Computed values

formula & symmetry & method & compression modulus [GPa] \\
\hline
intermetallic Ti$_2$Ni$_3$PdAl$_2$ & P$\bar{4}$m2 & r2SCAN & 179 \\
lanthanum rhodium palladium antimonide LaRhPdSb$_2$ & P4/nmm & r2SCAN & 112 \\
Rh2AgZn3 & Cmmm & r2SCAN & 163 \\
ordered Ta$_{0.5}$Nb$_{2.5}$W & I4/mmm & r2SCAN & 206 \\
intermetallic SrMnGa$_3$ & Pm$\bar{3}$m & r2SCAN & 58 \\
Nb3Mo3AlSn & R3 & r2SCAN & 199 \\
intermetallic MgZn$_{11}$Ga & C2/m & r2SCAN & 80 \\
intermetallic Mg$_4$IrPt$_2$ & R$\bar{3}$m & r2SCAN & 107 \\
Bi1 Sc6 Se3 Si2 & C2/m & r2SCAN & 76 \\
intermetallic CoNiSn$_4$ & P4/mmm & r2SCAN & 101 \\
iridium indium boride Ir$_6$In$_5$B$_2$ & P$\bar{6}$2m & r2SCAN & 177 \\
intermetallic W$_8$Ru & I4/mmm & r2SCAN & 317 \\
scandium platinum silicide ScPtSi$_3$ & P2/m & r2SCAN & 132 \\
bismuth magnesium gallium oxide BiMgGa$_2$O$_6$ & C2/c & r2SCAN & 121 \\
intermetallic Ti$_2$V$_5$Mo$_4$ & C2/m & r2SCAN & 193 \\
intermetallic YPtZn$_2$Al & Imm2 & r2SCAN & 102 \\